Crystal; Space group; Method; Result
Mo2CoAs3; P63/mmc; r²SCAN; bulk elastic modulus 183 GPa
CsRh3O6; P41; r²SCAN; "shear modulus of elasticity 31 GPa; E 86 GPa"